* m-HfO<sub>2</sub>, defect pair of a missing O atom and Hf-site Nb, charge +2, spin 1/2, on the O site with 3 Hf at a mean 2.08 Å, about C1 symmetry, nucleus: Hf with 6 O at 2.02 to 2.21 Å, 3.47 Å from the atom with the most spin: PBEsol on HSE06 geometries (remark: hardly checked against measurements for such a metal; the isotropic part lacks core polarization) Hf-177 isotropic HFCC 37.6 MHz, ¹⁷⁷Hf dipolar HFC A<sub>dip</sub> (A∥ = A<sub>iso</sub> + 2A_dip) 6.73 MHz